Computed values

- orthorhombic Mn2RhIr (No. 65): r2SCAN shear modulus 124 GPa, modulus of elasticity in tension 307 GPa
- orthorhombic MnFe2B2 (No. 65): r2SCAN density 6.82 g/cm3, formation energy ΔEcp relative to the most competing phases 79 meV/atom, cohesive energy 5.24 eV/atom, total density of states (TDOS) at EF 0.25 per eV per atom
- rhombohedral Sc4NbS8 (No. 166), (01-12)-oriented surface: r2SCAN E_surf 0.5 J/m2
- trigonal Ti2Mn2FeSn (No. 164): r2SCAN average volume per atom 15 Å3/atom
- trigonal Mg3Sc2N4 (No. 164): r2SCAN density 3.38 g/cm3, cohesive energy 4.80 eV/atom
- rhombohedral Cr2Os2O11 (No. 166): r2SCAN+U+rVV10 K0 55 GPa
- Na2S5 (Pccn), no spin: HSE06 computed bandgap 2.3 eV
- tetragonal DyMn2Si2 (No. 139): r2SCAN (remark: 4f moments left out) magnetic moment 0.0 μB/atom; vs measured: saturation moment per atom = 1.31 μB (ThCr2Si2 type, powder, 4.2 K, at 20 kOe, Faraday method)
- Sc2FeRu (Fm-3m), double counting: fixed, bands: r2scan, kelvin: 600: r2SCAN+DMFT at 600 K with a fixed double counting, paramagnetic DMFT gap in the paramagnetic phase 0.0 eV, DMFT long-time local moment along one axis in the paramagnetic state, maximum over sites 0.88 μB, maximum root-mean-square z component of the instantaneous local moment in DMFT 1.81 μB
- triclinic Ba2MnAlN3 (No. 2): r2SCAN density 5.20 g/cm3, cohesive energy 4.45 eV/atom
- HfNbCu2 (Pm): r2SCAN magnetic moment 0.0 μB/atom
- MnWO4(SeO3) (R-3m): r2SCAN+U+rVV10 ΔHf -1.6 eV/atom
- tetragonal LiZnAsSe4 (No. 82): HSEsol computed direct band gap 2.44 eV, computed band gap with SOC 1.99 eV, density 4.38 g/cm3, formation energy ΔEcp relative to the most competing phases 68 meV/atom
- monoclinic TaMoC (No. 12), (3 1 -1)-oriented surface: r2SCAN work function 4.4 eV
- rhombohedral PtV2Te3 (No. 167): r2SCAN+rVV10 maximum atomic magnetic moment μ_max 2.45 μB, saturation magnetic polarisation Js 0.00 T, absolute spin polarisation at the Fermi level 0.00 %, energy of the lowest non-ferromagnetic order relative to the ferromagnetic state -63 meV per magnetic atom
- cadmium selenochromite spinel: r2SCAN+rVV10 ΔHf -0.8 eV/atom